Simulation summary

Compound	Space group	System	Theory	Remark	Result
gas-phase dissociative ionization e⁻ + Si(iBu)Cl2 → SiCl2 + iBu⁺ (rearranged) + 2 e⁻	-	-	B2GP-PLYP-D3(BJ)//ωB97X-D3(BJ)	not checked against measurements	thermochemical threshold energy at 0 K 8.44 eV
B⁻ formation via the gas-phase ion-pair process B(CO) + e → B⁻ + CO⁺ + e	-	-	PBE0-D3(BJ)//ωB97X-D3(BJ)	not checked against measurements	thermochemical threshold energy at 0 K 15.14 eV
gaseous LaF3	-	name: lanthanum trifluoride	B2GP-PLYP-D3(BJ)//ωB97X-D3(BJ)	an electronic state is unsure	vertical ionization energy 13.28 eV
molybdenum monocarbide	P-6m2	vacancy-mediated migration of Cu, replacing carbon, paired with a vacancy on the C sublattice, rich limits from elemental solids or vacancy formation energy falling to zero, secondary compounds ignored	PBEsol on r²SCAN geometries	the same calculation in r2SCAN missed its lab check; diffusion in real samples may be far faster	activation energy of diffusion with equilibrium vacancies (Mo-rich) 3.20 eV; activation energy of diffusion with equilibrium vacancies (C-rich) 3.65 eV
amorphous In-Zn oxide (In:Zn = 2:1)	-	O atom (bonded to 4 In; 3.84 Å from the defect) at an O vacancy (charge +2; the missing O was bonded to 3 In and 1 Zn; nearest metals Zn at 1.9 Å, In at 2.3 Å, In at 2.6 Å, In at 2.7 Å and In at 3.2 Å)	r2SCAN meta-GGA	such values missed their lab check; a learned potential made the glass	quadrupole coupling C_Q of ¹⁷O -1.69 MHz; field-gradient asymmetry η 0.44
unsupported (101) nanosheet comprising 5 cationic layers of t-Hf0.5Zr0.5O2 (P42/nmc)	-	1 HF adsorbed on each side of the slab per 45 Å² cell, Hf and Zr on alternating planes, indexed to a 3.6 × 3.6 × 5.2 Å bulk cell	r²SCAN+rVV10	not checked against measurements; sensitive to the arrangement of H; the k-mesh can miss a band edge	ionisation energy (face with the higher vacuum level) 7.67 eV; ionisation energy (face with the lower vacuum level) 7.59 eV; electron affinity (face with the higher vacuum level) 2.96 eV; electron affinity (face with the lower vacuum level) 2.88 eV; calculated band gap (counting any surface states) 4.7 eV
dimerized Si(100) (2×1) with a single Cl chemisorbed on every dimer atom	-	one impact of a neutral 50 eV Ar atom, incident at 75° from the normal, on a line that passes 0.97 Å from Cl 1.9 Å above the top and 0.70 Å from Cl 1.9 Å above the top, slab at 0 K	r²SCAN molecular dynamics	not checked against measurements; one trajectory, not a mean	kinetic energy of the reflected Ar 44.44 eV; share of its energy that the reflected Ar keeps 88.9 %; exit angle of the reflected Ar (from the normal) 75 degrees; scattering angle of the reflected Ar (from its incident direction) 30 degrees
CoCp2 adsorbed on hydroxylated hexagonal La2O3(0001), with 10.0 OH per nm²	-	adsorbed without dissociation, 0.83/nm²	HSE06-D3//r²SCAN+rVV10	not checked against measurements; one of several forms of this termination; the surface is metastable, as it has a lower form	adsorption energy (negative if bound) -0.94 eV